Q: What does r2SCAN+rVV10 give for S1 Te5 Zn6 [Cm, #8] (remark: doubtful: it includes the strain energy of another functional's geometry)?
A: The energy of mixing from ZnTe and ZnS in the R-3m structure is 15.13 meV/atom.